Calculated properties

Co2PBr (space group P-6m2), ε_biax = -1% in the (0001) plane / DFT (r2SCAN) / V/N: 14 A^3/atom
TiZrSeS3O2, two-dimensional (2D) nanosheet, isotropic in-plane strain of +1% / DFT (PBEsol) (remark: doubtful) / CBM depth below vacuum: 4.6 eV
NaLiS2 (space group P63/mmc), +3% biaxial strain in the (0001) plane / RPBE / E_strain: 6.983 meV per atom / direction-averaged in-plane stress σip (positive for tension): 1.811 GPa
ordered W0.5Mo0.5Te2, two-dimensional (2D) nanosheet / PBE0@PBE / calculated band gap: 2.3 eV
trigonal selenium / MS2 / lowest zone-center optical phonon frequency (negative if imaginary): 92.29 1/cm
NbMoS2Se2 (space group P3m1) / PBE+D3(BJ) / density: 5.958 g/cm^3 / average nearest-neighbor distance ⟨dNN⟩: 2.474 Å / unit-cell parameter a: 3.286 Å / c-axis length: 12.25 Å / mean bond length between the Nb site and its 6 nearest neighbours: 2.513 Å
8H-SiC (space group P63mc), +1.6% biaxial strain in the (10-10) plane / HSE06@PBE / calculated band gap: 2.5 eV; vs measured: unstrained SiC (8H, P63mc): band gap 2.86 eV (indirect, exciton gap)
Ge3Sn (space group P-4m2) / vdW-DF / elastic-constant Debye temperature TD: 265.1 K
Cs2SiCl3I3 (space group R3m) / HSE06@PBE / calculated band gap: 1.9 eV
Sn4ZnPdY2 (space group P4/mmm) / PET-OMat-S (machine-learned potential) / elastic tensor component C44: 28.68 GPa
AlTlPAs (space group P3m1) / TPSS / formation energy: -0.1 eV per atom
Ni5Pd3 (space group Pm), (001) plane strained biaxially by +2.4%, remaining dimensions unchanged / DFT (PBEsol) / D(E) averaged from about 0.2 eV below to about 0.2 eV above EF: 2.045 states/eV per atom / near-EF spin polarization: -80.39 % / maximum spin magnetic moment on a single atom: 0.806 μB / E_strain: 19.62 meV per atom / direction-averaged in-plane stress σip (positive for tension): 9.798 GPa